- the gas-phase dissociative ionization e⁻ + SrCp2 → SrCp⁺ + Cp + 2 e⁻: r²SCAN-D4//ωB97X-D3(BJ) (remark: not checked against measurements) thermodynamic threshold energy at 0 K 8.51 eV
- single Rh atom on suspended single-layer 1T-HfS2 with one V_S in the top face: r²SCAN+rVV10 (remark: not checked against measurements) penetration barrier from above, relative to the landing site 1.42 eV, through-sheet diffusion barrier from below, starting at the landing site 1.41 eV
- gaseous tmeda, name: tetramethylethylenediamine: ωB97X-D3(BJ) Hirshfeld group charge of each CH3 0.05 e, Hirshfeld charge on each N atom -0.15 e, Hirshfeld group charge of each CH2 0.05 e
- reaction Cu(acac)2(g) + 8 Al(CH3)2Cl(g) → CuAl2(s) + 2 Al(acac)(CH3)2(g) + 4 Al(CH3)Cl2(g) + 8 CH3(g), acac: acetylacetonate: r²SCAN+rVV10//rev-vdW-DF2 (remark: this method missed its lab check, putting depositions too far uphill) electronic energy of reaction 7.97 eV, thermodynamic driving force as ΔG of reaction at 200 °C, each gas at 1 bar 4.55 eV, thermodynamic driving force as ΔG of reaction at 300 °C, each gas at 1 bar 3.97 eV, thermodynamic driving force as ΔG of reaction at 400 °C, each gas at 1 bar 3.40 eV
- clean Si(001)-2×1, reaction SiH4(g) → SiH3* + H* (dissociative adsorption) at the two atoms of one dimer (bare Si and bare Si), 2.36 nm² cell: transition-state theory on HSE06-D3(BJ)//r²SCAN+rVV10 (remark: r2SCAN+rVV10 missed its lab check on barriers) log10 of the rate coefficient in s⁻¹ for crossing the barrier out of the adsorbed state at 800 °C 10.8, log10 of the rate coefficient in s⁻¹ for crossing the barrier out of the adsorbed state at 1000 °C 11.0
- monoclinic ZrO2, iron-for-zirconium substitution, charge state 0, total spin 2, approximate point group C1: PBEsol on HSE06 geometries (remark: the ground state is unsure) integrated spin density summed over all Fe sites 3.27 electrons, integrated spin density summed over all O sites 0.67 electrons, integrated spin density summed over all Zr sites 0.06 electrons
- the a fault with a vector of about [0.34 -0.32 0.29], which began as the antiphase boundary on (1 2 1) with displacement vector 1/2[1 -1 1] in CsCl-type IrAl: LAK + Landauer transport (remark: the same calculation in r2SCAN missed its lab check on pure metals' clean boundaries; it slid to another displacement vector as it relaxed) RA 8.15 fΩ m², average electron reflection coefficient 69.7 %, G/A (Landauer) 0.08554 ×10¹⁵ S/m²
- Zr3Al (Pm-3m), interstitial Al, in an open site, not as a dumbbell, lowest such form found: PBEsol + dilute-defect thermodynamics (remark: not checked against measurements) E_f^eff (300 °C, stoichiometric) 4.03 eV, apparent defect formation energy at 300 °C, 0.2 at.% excess Al 3.37 eV, apparent defect formation energy at 300 °C, 0.2 at.% excess Zr 4.70 eV
- beta-Si3N4 (P63/m), sulfur-for-nitrogen substitution, 3-coordinate N site, mean N–Si bond length 1.74 Å, spin-only moments 0 μB (charge -1) and 1 μB (charge -2), charge -1 in a higher-lying local minimum: HSE06 (remark: it has rearranged away from the named sites; one charge is never the lowest (negative U)) (-/2-) level relative to the valence band maximum 4.33 eV, (-/2-) level's depth below the conduction band minimum 1.44 eV
- initially bare a-InGaZnO4 after replacement of 0.9 O/nm² with Cl (2 Cl per O replaced), reaction O(surface) + 2 HCl(g) → 2 Cl(surface) + H2O(g), 1.16 nm² supercell: RPBE//r²SCAN+rVV10 (remark: not checked against measurements; one patch of a glass that a learned potential made) average ΔE of reaction over the coverage range from zero to the present coverage -2.26 eV
- pristine Mo(110), surface Mo atom (bonded to H and 10 Mo, and to 2 C and Ru of the adsorbate; 0.3 Å above the adsorbate-free surface's top heavy atom) beside intact adsorbed RuCpEt(CO)2, adsorbate coverage of 0.89 per nm²: r²SCAN ΔSCF on r²SCAN+rVV10 geometries (remark: its lab check passed, but had no case like this) Mo 3d5/2 binding energy (referenced to the Fermi level, calibrated to one measured line) 228.13 eV, Mo 3d5/2 BE shift from the substrate signal 0.24 eV, initial-state contribution to the Mo 3d5/2 core-level shift relative to the substrate peak 0.38 eV, final-state contribution to the Mo 3d5/2 core-level shift relative to the substrate peak -0.14 eV
- AlPd (P213), native aluminum interstitial, lowest-energy non-dumbbell interstitial found, in an open site: RPBE + dilute-defect thermodynamics (remark: not checked against measurements) E_f^eff (300 °C, stoichiometric) 3.41 eV, apparent defect formation energy at 300 °C, 0.2 at.% excess Al 2.70 eV, apparent defect formation energy at 300 °C, 0.2 at.% excess Pd 4.13 eV
- gas-phase dissociation GeMe⁺ → Ge + CH3⁺: ωB97M-V//ωB97X-D3(BJ) (remark: not checked against measurements; an atom's spin-orbit lowering may be too small) reaction energy for dissociation at 0 K 5.45 eV
- monoclinic HfO2 (P21/c), Hg on Hf's site, net spin 1 μB at charge +1 and 0 μB at charge 0: r2SCAN mass-weighted lattice relaxation ΔQ between the +1 and 0 charge states 6.07 amu^½ Å, peak atomic displacement for the +1/0 charge-state pair 0.39 Å
- gaseous YH(OEt)2, name: diethoxohydridoyttrium: binary-encounter-Bethe (BEB) theory on Hartree-Fock orbitals with an ωB97M-V threshold (remark: not checked against measurements; Hartree-Fock's electronic state may differ from DFT's) total electron impact ionisation cross-section at 70 eV 18.2 Å², total electron impact ionisation cross-section at 100 eV 18.0 Å², total electron impact ionisation cross-section at 200 eV 14.6 Å², total electron impact ionisation cross-section at 500 eV 8.68 Å², total electron impact ionisation cross-section at 1000 eV 5.29 Å²
- amorphous phase of Sc80Al20, melt-quench model: PBEsol (remark: a learned potential made the glass) minimum Al–Al nearest-neighbour separation 2.56 Å, shortest Al–Sc distance 2.73 Å, minimum Sc–Sc nearest-neighbour separation 2.80 Å